With r2SCAN meta-GGA, we obtain for Si4N5 (R-3) a net spin moment of 0.0 μB per atom.
With r2SCAN meta-GGA, we obtain for MnFe6Co4Al (Pmma) a net spin moment of 0.0 μB per atom.
With r2SCANh, we obtain for TlSr7Ag8SiO4(AsO4)7 (Cm) a net spin moment of 0.0 μB per atom.
Calculations on Cd2Al4S7 (Fmm2) with r2SCAN+rVV10 yield a net spin moment of 0.0 μB per atom.
With r2SCAN meta-GGA, we obtain for Co2Pt9 (I4/mmm) a net spin moment of 0.6 μB per atom.
Calculations on Hf3N4 (P6_3/m) with r2SCAN meta-GGA yield a net spin moment of 0.0 μB per atom.
With DFT (PBEsol), we obtain for Cs7LaIr6O21 (P6_3/mmc) a net spin moment of 0.0 μB per atom.
Calculations on CuZr2N2Se2 (P2/m) with DFT (PBEsol) yield a net spin moment of 0.0 μB per atom.
Calculations on Li6Ti12Cu2B32Br (R-3m) with r2SCAN meta-GGA yield a net spin moment of 0.0 μB per atom.
Calculations on AuNb2S4 (R-3m) with r2SCAN+rVV10 yield a net spin moment of 0.0 μB per atom.
With HSE06 hybrid DFT, we obtain for H-type La2Si2O7 (P-1) a net spin moment of 0.0 μB per atom.
Calculations on Ta3Ru5B2 (P4/mbm) with r2SCAN meta-GGA yield a net spin moment of 0.0 μB per atom.